formula, symmetry, functional, remark, calculated binding energy of the exciton associated with the optical gap [eV]
ordered Cd0.75Zn0.25Se, No. 215, the Wannier-Mott model (on r²SCAN's masses and permittivity), by the Wannier-Mott model, 0.02